DFT results

hexagonal ScMn6As4 (P-6m2) | r2SCAN | nearest-neighbour Mn–As distance: 2.44 Å | nearest-neighbour Sc–As distance: 2.90 Å
orthorhombic CrFe3 (Immm) | r2SCAN | dNN(Fe–Fe): 2.47 Å | nearest-neighbour Cr–Fe distance: 2.48 Å
monoclinic C10H8N4O3S (P2_1) | r2SCAN+rVV10 | nearest-neighbour H–N distance: 1.02 Å | nearest-neighbour C–H distance: 1.08 Å | nearest-neighbour C–O distance: 1.22 Å | nearest-neighbour C–N distance: 1.32 Å | dNN(N–N): 1.36 Å | dNN(C–C): 1.38 Å
InGa4Te7 (Pmn21) | r2SCAN+rVV10 | nearest-neighbour Ga–Te distance: 2.60 Å | nearest-neighbour In–Te distance: 2.94 Å